Task: estimate the AM05 result for monoclinic Ag2In2Sb (Cm, no. 8).
Answer: N(E) within ~0.2 eV of EF 0.367 states/eV per atom

Task: estimate the PET-OMat-S (machine-learned potential) result for hexagonal lanthanum oxysulfide ((11-20) in-plane biaxial strain of +1.2%) (remark: without LO-TO splitting).
Answer: top zone-centre optical mode 388 cm⁻¹